First-principles data

At the HSE06 on r²SCAN+rVV10 geometries level, the polar Pca2₁ phase of Hf0.5Zr0.5O2 with 6.25 cat.% Mg and compensating vacancies on 3.12% of O sites (film orientation (001), 0% biaxial strain, single quasi-random Hf15Zr15Mg2O62 supercell, lowest unconstrained path located for switching 32 formula units) (remark: not checked against measurements) shows a ferroelectric switching barrier of 29.3 meV per formula unit.
At the r²SCAN+rVV10 level, Be-doped wurtzite Zn0.67Mg0.33O with Be on 4.17% of cation sites (stress-free, single Zn30Mg16Be2O48 special quasirandom structure, lowest-barrier path found without constraints for polarization reversal in 48 formula units) (remark: not checked against measurements) shows a ferroelectric switching barrier of 55.6 meV per formula unit.
At the r²SCAN+rVV10 level, the polar Pca2₁ phase of HfO2 with 6.25 cat.% Sr and compensating vacancies on 3.12% of O sites (film orientation (001), +2% biaxial strain, single quasi-random Hf30Sr2O62 supercell, lowest unconstrained path located for switching 32 formula units) (remark: not checked against measurements; the path passes a structure below both polar states) shows a ferroelectric switching barrier of 29.7 meV per formula unit.
At the DFT (LDA) level, polar Pca2₁ Hf0.5Zr0.5O2 with cation-site Sc and anion-site Cl fractions of 6.25% and 3.12% respectively (stress-free, single Hf15Zr15Sc2O62Cl2 special quasirandom structure, lowest-barrier path found without constraints for polarization reversal in 32 formula units) (remark: not checked against measurements) shows a ferroelectric switching barrier of 40.5 meV per formula unit.